{"formula": "La2Rh2Pd4B", "sg": "P4/mmm", "xc": "r²SCAN", "resistivity × MFP, worst axis [×10⁻¹⁶ Ω m²]": 53.2}
{"formula": "YHf₂Pd₉", "sg": "P4/mmm, #123", "xc": "r²SCAN", "resistivity × MFP, worst axis [×10⁻¹⁶ Ω m²]": 40.6}